Within r²SCAN+rVV10, a random mixed crystal of Cd0.943Ge0.057Te (F-43m) is found to have an average first-neighbour Cd–Te interatomic distance of 2.82 Å and an average first-neighbour Ge–Te interatomic distance of 2.88 Å.

A random mixed crystal of ZnSn0.625Si0.375As2 (I-42d) was studied in r²SCAN+rVV10, where its average first-neighbour Sn–As interatomic distance equals 2.60 Å and its average first-neighbour Si–As interatomic distance equals 2.38 Å.

Within r²SCAN+rVV10, a random mixed crystal of MgTeSe (Se fraction 0.5) (P6_3mc) is found to have an average first-neighbour Mg–Te interatomic distance of 2.77 Å and an average first-neighbour Mg–Se interatomic distance of 2.59 Å.

A random alloy of CdS0.1Te0.9 (P63mc) was studied in r²SCAN+rVV10, where its average first-neighbour Cd–S interatomic distance equals 2.58 Å and its average first-neighbour Cd–Te interatomic distance equals 2.82 Å.

A random mixed crystal of Sr4Hf2.286Ti0.714O10 (I4/mmm) was studied in DFT (r2SCAN), where its average first-neighbour Hf–O interatomic distance equals 2.07 Å and its average first-neighbour Ti–O interatomic distance equals 1.98 Å.

A random mixed crystal of PbTeSe (Se fraction 0.629) (Fm-3m) was studied in r²SCAN+rVV10, where its average first-neighbour Pb–Te interatomic distance equals 3.21 Å and its average first-neighbour Pb–Se interatomic distance equals 3.10 Å.

Within DFT (r2SCAN), a random alloy of Ti0.75Hf0.25Si (Pnma) is found to have an average first-neighbour Ti–Si interatomic distance of 2.64 Å and an average first-neighbour Hf–Si interatomic distance of 2.69 Å.

A random mixed crystal of Au0.254Pt0.746 (Fm-3m) was studied in DFT (r2SCAN), where its mean separation between nearest-neighbor gold atoms equals 2.82 Å, its average first-neighbour Au–Pt interatomic distance equals 2.83 Å and its mean separation between nearest-neighbor platinum atoms equals 2.81 Å.

Within DFT (r2SCAN), a random mixed crystal of Zn0.5Mn0.5S (F-43m) is found to have an average first-neighbour Zn–S interatomic distance of 2.34 Å and an average first-neighbour Mn–S interatomic distance of 2.40 Å.

A random mixed crystal of Nb0.25Cr0.75 (Im-3m) was studied in DFT (r2SCAN), where its mean separation between nearest-neighbor niobium atoms equals 2.71 Å, its average first-neighbour Nb–Cr interatomic distance equals 2.68 Å and its mean separation between nearest-neighbor chromium atoms equals 2.63 Å.

Within r²SCAN+U, a random mixed crystal of Ni0.667Mn2.333V2O8 (Cmce) is found to have an average first-neighbour Ni–O interatomic distance of 2.09 Å and an average first-neighbour Mn–O interatomic distance of 2.16 Å.

A random mixed crystal of (Fe0.375Ga0.625)2O3 (R-3c) was studied in r²SCAN+U, where its average first-neighbour Fe–O interatomic distance equals 2.03 Å and its average first-neighbour Ga–O interatomic distance equals 2.00 Å.

A random alloy of Mn0.25Ga0.75Pd2 (Pnma) was studied in DFT (r2SCAN), where its average first-neighbour Mn–Pd interatomic distance equals 2.70 Å and its average first-neighbour Ga–Pd interatomic distance equals 2.67 Å.

Within DFT (r2SCAN), a random mixed crystal of (Hf0.75Zr0.25)2CuSb3 (P-4m2) is found to have an average first-neighbour Hf–Cu interatomic distance of 2.97 Å, an average first-neighbour Hf–Sb interatomic distance of 2.97 Å, an average first-neighbour Zr–Cu interatomic distance of 3.00 Å and an average first-neighbour Zr–Sb interatomic distance of 2.98 Å.

Within r²SCAN+U, a random mixed crystal of Fe0.25Al0.75F3 (R-3c) is found to have an average first-neighbour Fe–F interatomic distance of 1.92 Å and an average first-neighbour Al–F interatomic distance of 1.81 Å.

Within DFT (r2SCAN), a random alloy of Zn0.5Mg0.5GeAs2 (I-42d) is found to have an average first-neighbour Zn–As interatomic distance of 2.47 Å and an average first-neighbour Mg–As interatomic distance of 2.59 Å.

Within DFT (r2SCAN), a random mixed crystal of (Co0.25Ni0.75)2MnSn (Fm-3m) is found to have an average first-neighbour Co–Mn interatomic distance of 2.60 Å, an average first-neighbour Co–Sn interatomic distance of 2.62 Å, an average first-neighbour Ni–Mn interatomic distance of 2.61 Å and an average first-neighbour Ni–Sn interatomic distance of 2.60 Å.

A random mixed crystal of Cu2SiSe2.25S0.75 (Cc) was studied in DFT (r2SCAN), where its average first-neighbour Cu–Se interatomic distance equals 2.41 Å, its average first-neighbour Cu–S interatomic distance equals 2.28 Å, its average first-neighbour Si–Se interatomic distance equals 2.32 Å and its average first-neighbour Si–S interatomic distance equals 2.20 Å.

A random mixed crystal of Cu2GeSe1.467S1.533 (Imm2) was studied in DFT (r2SCAN), where its average first-neighbour Cu–Se interatomic distance equals 2.41 Å, its average first-neighbour Cu–S interatomic distance equals 2.28 Å, its average first-neighbour Ge–Se interatomic distance equals 2.41 Å and its average first-neighbour Ge–S interatomic distance equals 2.31 Å.

A random mixed crystal of Cu2ZnSi0.875Sn0.125S4 (Pmn2_1) was studied in DFT (r2SCAN), where its average first-neighbour Si–S interatomic distance equals 2.15 Å and its average first-neighbour Sn–S interatomic distance equals 2.40 Å.

A random mixed crystal of Y0.75Sc0.25VO4 (I4_1/a) was studied in DFT (r2SCAN), where its average first-neighbour Y–O interatomic distance equals 2.36 Å and its average first-neighbour Sc–O interatomic distance equals 2.27 Å.

Within DFT (r2SCAN), a random mixed crystal of V0.75Zr0.25N (Fm-3m) is found to have an average first-neighbour V–N interatomic distance of 2.14 Å and an average first-neighbour Zr–N interatomic distance of 2.19 Å.

Within DFT (r2SCAN), a random mixed crystal of Ti0.25Sc0.75Au4 (I4/m) is found to have an average first-neighbour Ti–Au interatomic distance of 2.88 Å and an average first-neighbour Sc–Au interatomic distance of 2.91 Å.

A random mixed crystal of (V0.875Ga0.125)2O3 (C2/c) was studied in r²SCAN+U, where its average first-neighbour V–O interatomic distance equals 2.03 Å and its average first-neighbour Ga–O interatomic distance equals 2.02 Å.

A random mixed crystal of AgIn0.5Al0.5O2 (R-3m) was studied in DFT (r2SCAN), where its average first-neighbour In–O interatomic distance equals 2.16 Å and its average first-neighbour Al–O interatomic distance equals 1.95 Å.

Within DFT (r2SCAN), a random mixed crystal of Mn0.25Rh0.75Sn2 (I4/mcm) is found to have a mean separation between nearest-neighbor manganese atoms of 2.70 Å, an average first-neighbour Mn–Rh interatomic distance of 2.72 Å, an average first-neighbour Mn–Sn interatomic distance of 2.87 Å, a mean separation between nearest-neighbor rhodium atoms of 2.90 Å and an average first-neighbour Rh–Sn interatomic distance of 2.81 Å.

Within DFT (r2SCAN), a random alloy of CuAl0.25Fe0.75S2 (I-42d) is found to have an average first-neighbour Al–S interatomic distance of 2.26 Å and an average first-neighbour Fe–S interatomic distance of 2.26 Å.

A random mixed crystal of Ni0.75Co0.25O (Fm-3m) was studied in r²SCAN+U, where its average first-neighbour Ni–O interatomic distance equals 2.10 Å and its average first-neighbour Co–O interatomic distance equals 2.12 Å.

Within DFT (r2SCAN), a random alloy of Zr0.5Mg0.5 (P63/mmc) is found to have a mean separation between nearest-neighbor zirconium atoms of 3.15 Å, an average first-neighbour Zr–Mg interatomic distance of 3.20 Å and a mean separation between nearest-neighbor magnesium atoms of 3.16 Å.

A random alloy of Cr0.5Mn0.5As (P63/mmc) was studied in DFT (r2SCAN), where its mean separation between nearest-neighbor chromium atoms equals 2.95 Å, its average first-neighbour Cr–Mn interatomic distance equals 2.94 Å, its average first-neighbour Cr–As interatomic distance equals 2.58 Å, its mean separation between nearest-neighbor manganese atoms equals 2.92 Å and its average first-neighbour Mn–As interatomic distance equals 2.59 Å.

A random mixed crystal of Mo3SSe3 (R-3) was studied in DFT (r2SCAN), where its average first-neighbour Mo–S interatomic distance equals 2.44 Å and its average first-neighbour Mo–Se interatomic distance equals 2.58 Å.

A random alloy of Cu0.25Ag0.75AlSe2 (I-42d) was studied in DFT (r2SCAN), where its average first-neighbour Cu–Se interatomic distance equals 2.46 Å and its average first-neighbour Ag–Se interatomic distance equals 2.65 Å.